RPBE//rev-vdW-DF2 gives the reaction Ni(dmap)2* + H* → Ni(dmap)* + Hdmap* on Ni/Si-terminated NiSi(010) (axes b < a < c) (Hdmap: 1-dimethylamino-2-propanol, dmap: 1-dimethylamino-2-propoxide) (remark: this method puts whole depositions too far uphill; may include a sideways shift of the top layer, which this method favours) a reaction energy with each species adsorbed separately of -0.86 eV.
optB88-vdW//rev-vdW-DF2 gives the reaction MoH2Cp2* → MoH2(cyclo[CCHCHCHCH])(Cp)* + H* on Mo(111) (remark: the same calculation in rev-vdW-DF2 missed its lab check; an adsorbate's ring lies on the surface, and has nearly left its metal; it probably has a faster way to split; only an estimate, as no saddle converged; further bonds break past the saddle) a transition-state energy relative to the adsorbed reactant of 1.24 eV.